Relaxed structures from a DFT study of interstitial Cu at the threading screw (c-type) dislocation in GaN (P63mc)

They can include metastable forms and reference structures, such as a clean host or a free molecule. Learned potentials proposed many of the starting structures, and made any amorphous part.

The defect in the dipole's cell (CuGa336N336, charge -1), relaxed in r2SCAN:
673
Lattice="17.5781 -19.2567 2.5678 20.6375 19.2567 -2.5087 0 0 10.3674" pbc="T T T"
N 16.966 10.519 -1.35
N 15.386 13.272 -1.43
N 23.31 10.565 -1.284
N 24.896 13.337 -1.283
N 20.146 10.534 -1.242
N 18.576 13.269 -1.22
N 21.732 13.315 -1.169
N 20.144 16.064 -0.987
N 23.305 16.092 -1.005
Ga 13.743 8.691 -0.923
Ga 26.5 8.758 -0.833
Ga 15.343 11.435 -0.82
Ga 15.335 5.945 -0.652
Ga 16.934 8.693 -0.683
Ga 24.916 11.489 -0.71
Ga 24.905 5.998 -0.61
Ga 20.13 8.707 -0.583
Ga 23.317 8.732 -0.633
Ga 18.543 11.433 -0.629
Ga 21.728 11.467 -0.592
Ga 16.963 14.146 -0.615
Ga 18.53 5.959 -0.49
Ga 21.72 5.977 -0.473
Ga 20.135 14.2 -0.484
Ga 23.322 14.224 -0.513
N 4.268 3.245 -0.267
Ga 16.942 3.211 -0.309
Ga 23.302 3.246 -0.282
Ga 18.54 16.934 -0.304
Ga 21.715 16.961 -0.253
Ga 20.128 3.224 -0.244
Ga 12.197 0.46 0.028
Ga 15.381 0.465 0.005
Ga 18.562 0.468 0.026
Ga 21.734 0.482 0.047
Ga 24.884 0.513 0.036
N 32.946 3.282 -0.03
N 7.504 3.232 0.053
N 9.266 0.39 0.236
Ga 2.653 2.29 0.209
Ga 17.005 -2.285 0.338
Ga 5.838 2.286 0.344
Ga 34.542 2.268 0.303
Ga 23.379 -2.262 0.401
Ga 13.824 -2.284 0.494
Ga 31.398 2.209 0.472
N 9.052 5.949 0.498
N 31.233 5.975 0.545
Ga 26.558 -2.234 0.615
N 10.615 8.697 0.688
Ga 24.976 -5.018 0.783
N 8.949 -3.142 0.786
N 10.739 3.213 0.808
N 29.685 3.177 0.806
Ga 32.896 5.051 0.831
N 29.656 8.736 0.789
N 7.43 -5.916 0.937
Ga 12.244 -5.021 0.923
Ga 10.635 -2.243 0.948
Ga 9.052 2.384 0.872
Ga 7.394 5.031 0.867
N 12.217 5.941 0.972
N 28.067 5.966 1.041
N 13.786 8.688 1.032
Ga 26.56 -7.793 1.072
N 31.391 -3.21 1.074
Ga 8.982 7.777 1.145
N 26.477 8.739 1.12
N 15.388 11.423 1.133
Ga 10.649 -7.763 1.167
Ga 28.136 -5.031 1.166
N 24.894 11.501 1.244
N 5.819 -3.161 1.316
N 15.363 5.915 1.305
N 24.897 5.955 1.346
N 16.958 8.677 1.271
N 23.306 8.721 1.32
N 18.557 11.439 1.323
N 16.996 14.172 1.338
Ga 29.734 -7.801 1.428
Ga 9.064 -4.98 1.378
N 34.595 -3.27 1.436
N 13.794 3.134 1.446
Ga 10.579 5.022 1.39
Ga 29.716 4.99 1.437
N 20.133 8.696 1.37
N 21.724 11.475 1.361
N 23.311 14.253 1.441
Ga 7.474 -7.76 1.528
Ga 29.693 -2.312 1.465
N 26.532 3.171 1.452
N 18.542 5.928 1.464
N 21.72 5.944 1.481
Ga 12.157 7.783 1.532
N 20.144 14.226 1.47
Ga 31.329 -5.064 1.64
N 33.099 -0.605 1.633
N 16.963 3.163 1.647
Ga 28.109 7.81 1.615
Ga 13.751 10.53 1.631
N 7.169 -0.373 1.661
N 28.251 0.384 1.718
N 20.143 3.178 1.71
N 23.329 3.184 1.671
Ga 26.517 10.573 1.75
N 18.563 16.976 1.652
N 21.723 17 1.701
Ga 5.876 -5.026 1.794
N 1.053 -0.417 1.819
N 4.179 -0.391 1.792
N 36.125 -0.44 1.848
Ga 15.339 7.778 1.839
Ga 15.369 13.244 1.804
Ga 7.402 -2.253 1.892
Ga 13.744 5.024 1.873
Ga 26.527 5.053 1.917
Ga 24.923 7.812 1.899
Ga 16.947 10.518 1.881
Ga 23.33 10.56 1.946
Ga 24.928 13.322 1.945
N 29.496 -0.384 1.988
N 12.249 0.286 1.983
N 15.409 0.392 1.961
N 18.583 0.417 1.982
N 21.77 0.426 2.003
N 24.976 0.417 1.998
Ga 28.219 2.319 2.005
Ga 18.537 7.786 2.008
Ga 21.732 7.801 2.03
Ga 20.141 10.536 1.991
Ga 18.556 13.262 2.017
Ga 32.98 -2.434 2.058
Ga 12.226 2.216 2.06
Ga 16.94 5.038 2.111
Ga 23.33 5.059 2.139
Ga 21.736 13.299 2.061
N 15.467 -16.007 2.238
N 18.648 -16.012 2.217
Ga 4.255 -2.279 2.18
Ga 31.462 0.143 2.192
N 34.65 2.308 2.244
N 2.656 2.351 2.164
Ga 20.136 5.049 2.192
Ga 20.136 16.036 2.244
Ga 23.325 16.059 2.224
N 17.013 -2.337 2.292
N 20.204 -2.325 2.279
Ga 8.809 0.343 2.308
N 31.808 1.996 2.315
Ga 15.373 2.285 2.33
Ga 24.954 2.317 2.348
N 5.821 2.38 2.293
N 13.836 -2.362 2.445
N 23.406 -2.319 2.359
Ga 18.555 2.298 2.419
Ga 21.746 2.309 2.434
N 17.019 -13.278 2.485
N 20.223 -13.278 2.497
N 18.612 -5.069 2.495
N 21.808 -5.061 2.541
N 13.819 -13.261 2.64
N 18.613 -10.543 2.602
N 17.012 -7.808 2.636
N 20.212 -7.804 2.619
N 15.417 -5.08 2.596
N 26.64 -2.338 2.593
Ga 34.515 0.409 2.574
Ga 37.682 0.447 2.614
Ga 2.616 0.462 2.567
Ga 5.725 0.475 2.577
N 23.43 -13.288 2.683
N 15.411 -10.54 2.686
N 21.817 -10.543 2.679
N 25.003 -5.052 2.738
Ga 17.002 -0.455 2.716
Ga 20.18 -0.445 2.726
Ga 17.055 -16.969 2.754
N 13.812 -7.813 2.81
N 23.411 -7.8 2.754
Ga 13.843 -0.461 2.763
Ga 23.373 -0.428 2.763
Ga 26.582 -0.421 2.784
N 8.97 2.269 2.828
N 7.424 5.06 2.821
N 32.848 5.075 2.784
N 25.013 -10.555 2.911
N 12.199 -10.532 2.935
N 12.232 -5.09 2.875
N 10.68 -2.423 2.908
Ga 18.618 -14.218 3.039
N 26.592 -7.813 3.027
Ga 18.614 -3.201 2.992
Ga 21.8 -3.188 3.029
Ga 4.221 3.215 2.963
Ga 33.098 3.19 3.03
Ga 15.432 -14.223 3.097
Ga 21.798 -14.219 3.135
N 10.609 -7.768 3.124
N 28.179 -5.099 3.124
Ga 15.442 -3.211 3.08
Ga 10.716 -0.537 3.114
N 9.029 7.766 3.103
Ga 17.02 -11.467 3.23
Ga 20.204 -11.463 3.232
Ga 17.027 -5.96 3.214
Ga 20.207 -5.95 3.189
Ga 24.997 -3.165 3.194
Ga 18.614 -8.71 3.258
Ga 21.796 -8.706 3.322
Ga 23.387 -5.941 3.313
N 9.011 -4.99 3.339
Ga 7.384 3.18 3.267
Ga 13.835 -11.459 3.393
Ga 23.383 -11.469 3.397
Ga 15.432 -8.716 3.35
N 29.779 -7.814 3.385
Ga 13.852 -5.975 3.398
Ga 12.302 -3.241 3.377
N 29.88 -2.579 3.396
N 10.624 4.969 3.352
N 29.553 5.021 3.415
Ga 24.968 -8.717 3.534
N 7.432 -7.75 3.485
N 12.199 7.75 3.49
Ga 12.237 -8.706 3.592
Ga 26.542 -5.968 3.6
N 31.413 -5.117 3.589
N 28.043 7.827 3.566
N 13.785 10.526 3.587
Ga 10.649 -11.471 3.732
Ga 10.655 -5.933 3.745
Ga 28.155 -3.271 3.695
Ga 8.978 5.926 3.723
N 26.478 10.583 3.703
N 5.846 -4.978 3.752
N 13.788 4.983 3.83
Ga 31.238 5.904 3.759
N 15.369 7.76 3.794
N 16.961 10.531 3.834
N 15.375 13.301 3.756
Ga 9.062 -8.693 3.937
Ga 28.144 -8.719 3.858
N 7.433 -2.17 3.851
N 27.796 2.231 3.949
N 26.424 5.051 3.872
N 24.88 7.814 3.852
Ga 10.569 8.7 3.916
N 20.136 10.548 3.943
N 23.307 10.568 3.899
N 24.893 13.337 3.899
Ga 29.743 -5.978 4.004
Ga 9.08 -3.165 3.991
N 33.026 -2.378 4.009
Ga 29.661 -0.77 3.977
N 12.237 2.173 4.004
Ga 10.562 3.136 4
N 18.543 7.778 3.96
N 21.714 7.796 3.981
Ga 29.694 8.72 4.014
N 18.55 13.306 3.97
N 21.722 13.324 4.015
N 4.261 -2.231 4.135
Ga 31.11 1.866 4.119
N 16.954 5.009 4.065
N 20.122 5.027 4.144
N 23.28 5.043 4.091
Ga 7.478 -5.928 4.165
N 31.387 0 4.151
Ga 12.148 5.931 4.199
N 20.12 16.084 4.2
N 23.296 16.096 4.179
Ga 31.379 -3.314 4.327
N 15.371 2.243 4.283
N 24.789 2.269 4.292
Ga 28.06 6.013 4.26
Ga 13.743 8.699 4.26
Ga 26.5 8.751 4.347
N 18.537 2.261 4.372
N 21.686 2.27 4.385
Ga 29.353 3.299 4.389
Ga 15.34 11.456 4.362
Ga 5.898 -3.175 4.542
N 2.654 0.503 4.52
N 5.855 0.536 4.51
N 34.499 0.458 4.537
Ga 15.333 5.949 4.531
Ga 16.931 8.703 4.5
Ga 24.915 11.488 4.472
N 37.685 0.49 4.57
Ga 24.891 6.001 4.578
Ga 20.124 8.717 4.6
Ga 23.314 8.735 4.55
Ga 18.531 11.456 4.554
Ga 21.724 11.474 4.592
Ga 16.932 14.209 4.567
N 17.088 -16.923 4.71
Ga 34.554 -3.281 4.684
N 13.773 -0.511 4.719
N 16.97 -0.494 4.67
N 20.147 -0.486 4.68
N 23.302 -0.483 4.715
N 26.391 -0.492 4.747
Ga 13.734 3.198 4.668
Ga 26.384 3.259 4.699
Ga 18.526 5.964 4.693
Ga 21.711 5.982 4.71
Ga 20.124 14.216 4.7
Ga 23.318 14.227 4.67
N 18.595 -3.228 4.947
Ga 7.507 -0.405 4.901
N 4.26 3.243 4.919
Ga 16.937 3.212 4.873
Ga 20.115 3.225 4.937
Ga 23.269 3.244 4.899
Ga 18.514 16.967 4.883
Ga 21.704 16.968 4.931
N 18.618 -14.169 4.995
N 15.389 -3.234 5.036
N 21.798 -3.225 4.985
Ga 32.936 -0.587 4.954
Ga 1.06 -0.461 5.048
Ga 4.261 -0.449 5.027
Ga 28.017 0.509 4.971
N 32.83 3.18 5.02
N 15.421 -14.176 5.057
N 21.809 -14.164 5.089
N 20.209 -5.963 5.143
Ga 36.09 -0.481 5.069
N 10.464 -0.407 5.092
N 17.009 -11.435 5.184
N 20.211 -11.433 5.186
N 18.609 -8.7 5.212
N 17.003 -5.967 5.168
N 25.007 -3.221 5.155
Ga 12.195 0.46 5.211
Ga 15.378 0.465 5.189
Ga 18.559 0.468 5.21
Ga 21.727 0.481 5.23
Ga 24.871 0.512 5.222
N 7.499 3.231 5.237
N 13.803 -11.441 5.349
N 15.403 -8.704 5.304
N 21.813 -8.702 5.276
N 23.415 -5.964 5.269
N 12.166 -3.207 5.34
N 23.411 -11.447 5.351
N 13.793 -5.965 5.354
N 9.263 0.388 5.42
Ga 2.642 2.288 5.395
Ga 15.523 -16.062 5.493
Ga 18.645 -16.048 5.453
N 12.194 -8.707 5.549
N 25.012 -8.718 5.49
Ga 17.003 -2.286 5.521
Ga 20.19 -2.28 5.506
Ga 5.832 2.286 5.528
Ga 34.437 2.26 5.485
N 26.613 -5.959 5.558
Ga 23.376 -2.265 5.583
Ga 17.019 -13.297 5.714
Ga 20.201 -13.291 5.727
N 10.594 -11.484 5.689
N 10.59 -5.934 5.705
Ga 18.608 -5.036 5.725
N 28.237 -3.165 5.656
Ga 13.823 -2.285 5.678
N 9.05 5.949 5.682
N 31.176 5.982 5.722
Ga 18.608 -10.542 5.833
N 28.194 -8.729 5.816
Ga 20.203 -7.786 5.849
Ga 15.423 -5.041 5.827
Ga 21.795 -5.029 5.77
Ga 26.553 -2.231 5.803
Ga 13.83 -13.306 5.87
Ga 23.38 -13.3 5.91
Ga 15.421 -10.549 5.917
Ga 21.793 -10.54 5.909
N 9.017 -8.696 5.893
Ga 17.016 -7.792 5.867
N 10.615 8.701 5.872
Ga 13.828 -7.796 6.039
Ga 23.388 -7.784 5.983
N 29.787 -5.954 5.962
Ga 24.976 -5.016 5.967
N 8.948 -3.145 5.97
N 10.736 3.213 5.992
Ga 32.835 5.009 6.007
N 29.642 8.753 5.971
Ga 24.977 -10.553 6.139
N 7.429 -5.921 6.121
Ga 12.242 -5.024 6.107
Ga 10.634 -2.245 6.131
Ga 9.049 2.382 6.055
Ga 7.392 5.031 6.05
Ga 12.227 -10.558 6.16
N 12.214 5.942 6.155
N 27.964 6.081 6.211
N 13.784 8.692 6.215
Ga 10.648 -7.771 6.35
Ga 26.565 -7.783 6.257
N 31.362 -3.15 6.267
Cu 31.233 2.909 6.253
N 29.238 3.42 6.259
Ga 8.982 7.778 6.328
N 26.441 8.782 6.3
N 15.385 11.432 6.315
Ga 28.15 -4.995 6.353
N 24.881 11.517 6.426
N 5.816 -3.162 6.5
N 15.36 5.917 6.488
N 24.858 5.978 6.531
N 16.953 8.682 6.453
N 23.291 8.732 6.503
N 18.551 11.449 6.505
N 21.717 11.482 6.544
N 16.986 14.196 6.516
Ga 29.736 -7.786 6.611
Ga 9.063 -4.984 6.562
N 34.524 -3.172 6.638
N 13.79 3.134 6.629
N 26.351 3.197 6.647
Ga 10.577 5.022 6.573
N 18.534 5.932 6.647
N 20.125 8.703 6.552
N 23.306 14.259 6.624
Ga 7.474 -7.766 6.711
Ga 29.736 -2.159 6.686
Ga 29.592 5.179 6.702
N 21.702 5.952 6.663
Ga 12.157 7.785 6.715
N 20.141 14.232 6.652
Ga 31.322 -5.022 6.82
N 7.163 -0.374 6.844
N 16.954 3.164 6.83
Ga 28.068 7.882 6.806
Ga 13.75 10.533 6.814
N 18.567 16.991 6.835
N 32.83 -0.329 6.933
N 28.213 0.406 6.929
N 20.12 3.18 6.893
N 23.266 3.192 6.855
Ga 26.503 10.6 6.936
N 21.725 17.003 6.884
Ga 5.875 -5.028 6.977
N 1.027 -0.407 7.003
N 4.168 -0.39 6.976
N 36.064 -0.401 7.029
Ga 15.337 7.78 7.022
Ga 15.367 13.253 6.985
Ga 7.399 -2.254 7.076
N 15.407 0.393 7.145
Ga 13.742 5.025 7.056
Ga 26.486 5.079 7.092
Ga 24.907 7.829 7.084
Ga 16.944 10.523 7.064
Ga 23.323 10.569 7.13
Ga 24.923 13.332 7.13
Ga 32.894 -2.267 7.238
N 29.542 -0.212 7.216
N 12.247 0.287 7.167
N 18.577 0.416 7.165
N 21.759 0.425 7.188
N 24.955 0.421 7.187
Ga 12.223 2.216 7.243
Ga 28 2.348 7.201
Ga 18.532 7.789 7.191
Ga 21.723 7.807 7.213
Ga 20.136 10.541 7.173
Ga 18.551 13.271 7.195
Ga 21.733 13.304 7.245
N 2.628 2.353 7.349
Ga 16.936 5.04 7.294
Ga 23.308 5.066 7.322
N 15.419 -16.035 7.449
N 18.628 -16.02 7.408
Ga 4.25 -2.278 7.363
Ga 20.125 5.051 7.375
Ga 20.137 16.04 7.427
Ga 23.326 16.061 7.407
N 17.012 -2.339 7.476
N 20.201 -2.328 7.462
N 23.403 -2.324 7.543
Ga 8.805 0.341 7.491
Ga 15.368 2.285 7.514
Ga 24.866 2.322 7.547
N 5.81 2.379 7.476
N 34.425 2.39 7.452
N 13.835 -2.362 7.629
Ga 18.542 2.298 7.604
Ga 21.712 2.308 7.622
N 17.001 -13.287 7.668
N 20.216 -13.281 7.681
N 18.61 -5.072 7.678
N 21.807 -5.064 7.725
Ga 31.308 0.716 7.712
N 13.773 -13.293 7.826
N 18.607 -10.547 7.786
N 17.008 -7.813 7.82
N 20.21 -7.806 7.803
N 15.417 -5.081 7.78
N 26.636 -2.339 7.783
Ga 2.602 0.463 7.75
Ga 5.718 0.474 7.76
Ga 34.466 0.478 7.758
Ga 37.652 0.457 7.802
Ga 17.027 -16.978 7.948
N 23.427 -13.288 7.867
N 15.399 -10.553 7.87
N 21.815 -10.545 7.863
N 23.411 -7.801 7.938
N 25.005 -5.051 7.923
Ga 13.841 -0.461 7.947
Ga 16.998 -0.456 7.9
Ga 20.173 -0.448 7.91
Ga 23.362 -0.435 7.946
N 13.81 -7.815 7.992
Ga 26.572 -0.425 7.964
N 8.965 2.267 8.01
N 7.422 5.058 8.004
N 32.847 5.149 7.977
N 25.014 -10.552 8.095
N 12.191 -10.532 8.116
N 12.233 -5.089 8.059
N 10.681 -2.422 8.091
Ga 4.207 3.213 8.144
Ga 18.606 -14.22 8.222
N 26.597 -7.802 8.212
Ga 18.612 -3.203 8.176
Ga 21.798 -3.191 8.213
N 31.14 2.56 8.17
Ga 15.408 -14.233 8.278
Ga 21.794 -14.219 8.318
N 10.608 -7.763 8.307
N 28.197 -5.067 8.308
Ga 15.441 -3.212 8.263
Ga 10.715 -0.536 8.296
N 9.027 7.763 8.286
Ga 17.012 -11.473 8.415
Ga 20.2 -11.465 8.416
Ga 18.612 -8.714 8.442
Ga 17.025 -5.963 8.397
Ga 20.206 -5.952 8.373
Ga 24.996 -3.167 8.381
Ga 7.378 3.178 8.449
Ga 32.888 3.274 8.405
Ga 15.427 -8.723 8.533
Ga 21.795 -8.707 8.506
Ga 23.388 -5.942 8.497
N 9.012 -4.987 8.522
N 10.623 4.967 8.535
Ga 13.819 -11.474 8.576
Ga 23.382 -11.468 8.58
N 29.78 -7.804 8.568
Ga 13.852 -5.976 8.581
Ga 12.302 -3.24 8.56
N 29.916 -2.457 8.629
N 29.592 5.149 8.639
Ga 24.971 -8.712 8.716
N 7.427 -7.741 8.668
N 12.198 7.746 8.674
Ga 12.236 -8.704 8.774
Ga 26.555 -5.952 8.778
N 31.411 -5.092 8.769
N 28.042 7.849 8.761
N 13.786 10.515 8.77
Ga 10.64 -11.455 8.905
Ga 10.656 -5.93 8.929
N 5.845 -4.974 8.935
Ga 28.189 -3.228 8.861
Ga 8.976 5.923 8.906
N 26.476 10.59 8.89
Ga 28.146 -8.715 9.041
N 7.434 -2.169 9.034
N 13.789 4.981 9.014
Ga 31.286 5.985 8.953
N 15.37 7.755 8.978
N 24.883 7.816 9.038
Ga 9.06 -8.679 9.12
N 27.932 2.295 9.132
N 26.448 5.068 9.051
N 18.547 7.771 9.144
Ga 10.568 8.694 9.1
Ga 29.746 -5.968 9.188
Ga 9.082 -3.163 9.174
N 33.021 -2.314 9.168
N 12.238 2.173 9.187
Ga 10.562 3.135 9.185
Ga 29.592 3.294 9.201
N 16.958 5.007 9.249
N 21.719 7.791 9.165
Ga 29.696 8.739 9.199
Ga 7.477 -5.921 9.348
N 4.262 -2.23 9.318
Ga 29.764 -0.645 9.261
N 20.129 5.024 9.328
N 23.292 5.042 9.275
Ga 12.148 5.928 9.383
Ga 31.396 -3.299 9.508
N 15.375 2.243 9.467
N 24.852 2.289 9.497
Ga 28.073 6.031 9.462
N 18.546 2.262 9.558
N 21.71 2.274 9.575
Ga 5.899 -3.172 9.726
N 2.664 0.504 9.702
N 5.86 0.537 9.692
N 34.561 0.505 9.701
N 31.388 0.365 9.751
N 37.707 0.496 9.753
N 17.016 -16.912 9.901
Ga 34.553 -3.261 9.854
N 13.775 -0.51 9.903
N 16.973 -0.493 9.854
N 20.153 -0.484 9.864
N 23.312 -0.478 9.898
N 26.409 -0.48 9.922
Ga 13.735 3.197 9.852
Ga 26.475 3.275 9.87
N 18.597 -3.226 10.13
Ga 32.993 -0.563 10.077
Ga 7.511 -0.404 10.084
Ga 28.022 0.541 10.131
N 15.409 -14.16 10.232
N 18.609 -14.169 10.176
N 15.391 -3.232 10.219
N 21.8 -3.222 10.169
Ga 1.073 -0.461 10.233
Ga 4.267 -0.448 10.211
N 21.804 -14.165 10.271
N 20.21 -5.963 10.327
N 25.008 -3.219 10.341
Ga 36.114 -0.474 10.26
N 10.466 -0.406 10.275
N 17.009 -11.434 10.368
N 20.21 -11.435 10.369
N 18.61 -8.7 10.395
N 17.005 -5.964 10.351
N 23.409 -11.451 10.534
N 13.808 -11.415 10.529
N 15.407 -8.695 10.486
N 21.813 -8.704 10.459
N 13.796 -5.959 10.537
N 23.414 -5.964 10.453
N 12.167 -3.204 10.523
Ga 18.608 -16.047 10.633
Ga 15.419 -16.048 10.656
N 12.198 -8.689 10.731
N 25.009 -8.724 10.672
N 26.605 -5.973 10.736
Ga 20.192 -2.279 10.69
N 28.219 -3.214 10.816
Ga 17.014 -13.299 10.897
Ga 20.195 -13.294 10.91
N 10.6 -11.43 10.864
N 10.591 -5.927 10.888
Ga 18.61 -5.034 10.908
Ga 13.84 -13.277 11.049
Ga 18.608 -10.542 11.016
N 28.191 -8.736 10.999
Ga 20.204 -7.786 11.033
Ga 15.426 -5.038 11.01
Ga 21.796 -5.028 10.954
Ga 23.376 -13.303 11.093
Ga 15.427 -10.538 11.099
Ga 21.792 -10.542 11.092
N 9.015 -8.681 11.077
Ga 17.02 -7.788 11.05
N 29.785 -5.973 11.145
Ga 13.833 -7.787 11.223
Ga 23.388 -7.786 11.166
Ga 24.974 -10.557 11.322
Ga 12.238 -10.532 11.344
